DFT results

| crystal | space group | system | theory | remark | E_form [eV] |
|---|---|---|---|---|---|
| SiSn | Pmm2 | point defect V_Si (q = 0) (site 6 of 6), 24-atom cell, Si-rich | optB86b-vdW | doubtful: it includes the strain energy of another functional's geometry | 2.6 |
| Cd3Zn3STe5 | P1 | point defect Zn_Cd (q = 0) (site 1 of 3), 24-atom cell, from the pure elements | r²SCAN+SOC | doubtful: it includes the strain energy of another functional's geometry | 0.0 |
| Chevrel-phase YMo6S8 | - | point defect Y_i (q = 0), 30-atom cell, from the pure elements | GGA-PBEsol | - | -0.7 |
| Hf5Mo5Ge6 | P321 | point defect V_Mo (q = 0) (13-fold site), 32-atom cell, from the pure elements | OFR2 | doubtful: it includes the strain energy of another functional's geometry | 1.1 |
| Au5AgSb | P4/mmm | point defect Au_Ag (q = 0), 28-atom cell, from the pure elements | HSE | doubtful: it includes the strain energy of another functional's geometry | 0.1 |
| Co3Cu3Al8 | P-1 | neutral Cu-on-Al antisite (site 1 of 4), 28-atom cell, from the pure elements | HSE | doubtful: it includes the strain energy of another functional's geometry | 1.3 |
| CaAu2 | Imma | point defect H_i (q = 0), 24-atom cell, Ca-rich | r²SCAN+D4 | - | 0.3 |
| Yb5Cu2Cd | I4/mcm | point defect V_Yb (q = 0) (14-fold site), 32-atom cell, from the pure elements | N12 | doubtful: it includes the strain energy of another functional's geometry | 1.4 |
| UNi4Al | F-43m | neutral Ni-on-Al antisite, 24-atom cell, from the pure elements | HSE | doubtful: it includes the strain energy of another functional's geometry | 0.3 |
| Zr6FeAl2 | P-62m | point defect Fe_Al (q = 0), 27-atom cell, from the pure elements | r²SCAN | - | 2.0 |
| ScTiAl6 | P4/mmm | point defect V_Ti (q = 0), 64-atom cell, from the pure elements | HSE | doubtful: it includes the strain energy of another functional's geometry | 1.4 |
| MgCuSnS4 | Imma | point defect S_Cu (q = 0), 28-atom cell, from the pure elements | MACE-MPA-0 (machine-learned potential) | doubtful: the cell, or its vacuum, may be too small for this result | 1.4 |
| Pt2S2SeTe | P2/m | neutral S-on-Te antisite, 24-atom cell, from the pure elements | r²SCAN+rVV10 | - | -0.3 |
| La2Rh4Ge3Si | P-4m2 | point defect Ge_Rh (q = 0) (site 1 of 3), 40-atom cell, from the pure elements | r²SCAN | - | 1.7 |
| K2CuPbN6O12 | Fmmm | point defect V_O (q = 0), 44-atom cell, from the pure elements | SevenNet-l3i5 (machine-learned potential) | - | 2.0 |
| NbMoSn2S8 | Pmm2 | neutral Nb-on-Sn antisite (site 2 of 2), 24-atom cell, from the pure elements | LDA | doubtful: it includes the strain energy of another functional's geometry | -2.5 |
| Y6Ge2Se3S | P-1 | point defect V_Y (q = 0) (next to 2 Ge, 1 S and 3 Se), 36-atom cell, from the pure elements | HSE | doubtful: it includes the strain energy of another functional's geometry | 3.1 |
| CuGaSnSe4 | I-4 | point defect V_Se (q = 0), 35-atom cell, from the pure elements | PET-OMAD-S (machine-learned potential) | - | 1.6 |
| K2GeCl6 | I4/m | point defect V_K (q = 0), 36-atom cell, from the pure elements | GGA-PBEsol | - | 5.1 |
| Zn3InAlSe6 | R3 | neutral Se vacancy (next to 1 Al, 1 In and 1 Zn), 33-atom cell, from the pure elements | LDA | doubtful: it includes the strain energy of another functional's geometry | 2.5 |
| Sr3LaPt8 | Cm | point defect V_Pt (q = 0) (site 1 of 4), 36-atom cell, from the pure elements | GGA-PBEsol | - | 2.3 |
| W3Mo2S5Se5 | Cm | point defect V_S (q = 0) (site 1 of 5), 30-atom cell, from the pure elements | HSE06+D3(BJ) | doubtful: it includes the strain energy of another functional's geometry | 3.9 |
| Hf2TaNbC4 | I4/mmm | neutral Hf vacancy, 32-atom cell, from the pure elements | rVV10 | doubtful: it includes the strain energy of another functional's geometry | 6.1 |
| MgHf4S8 | C2/m | point defect V_Hf (q = 0) (site 2 of 2), 26-atom cell, from the pure elements | AM05 | doubtful: it includes the strain energy of another functional's geometry | 3.6 |